DFT results

Task: estimate the r2SCAN molecular dynamics result for the recoil ejection of F from the surface of surface formed when 6.8 F atoms per nm² are added to clean Si(100) with p(2×2) dimer buckling (kick along the outward normal to the F atom, which has 1 F-Si bond to the surface and is outermost, 1.18 nm² cell at 0 K, one trajectory after a recoil of 6.918 eV).
Answer: force pulling the F back (at 6.73 fs) 4.16 eV/Å, force pulling the F back (at 14.88 fs) 3.23 eV/Å, force pulling the F back (at 25.39 fs) 1.96 eV/Å, force pulling the F back (at 36.53 fs) 1.17 eV/Å and force pulling the F back (at 53.01 fs) 0.50 eV/Å